Calculated properties

## W deposition on an W(110) substrate by thermal ALD with sequential exposures to WCl6 and then CH3CH2OH, doses: 10 Pa for 2 s then 100 Pa for 10 s, with 5 s purges
a mean-field microkinetic model on rev-vdW-DF2 (worse than guessing on published processes) results
remark: this model missed its lab check; no growth of W; that may be false, as this functional puts deposition too far uphill
net areal density of W atoms added per cycle at 300 °C: 0.00 atoms/nm²